Computed values

We ran HSE06 on a lanthanum-for-zirconium substitution in baddeleyite (ZrO₂) (charge +1, spin 1, about C1 symmetry, nucleus: Zr with 7 O at 2.03 to 2.45 Å, 2.06 Å from the atom with the most spin) (remark: a lower, rearranged state exists; the isotropic part is numerically unsure by about 3 MHz; the isotropic part lacks core polarization) and found that its principal ⁹¹Zr hyperfine value (smallest in size) is 6.40 MHz, its principal ⁹¹Zr hyperfine value (middle in size) is 7.24 MHz and its principal ⁹¹Zr hyperfine value (largest in size) is 8.14 MHz.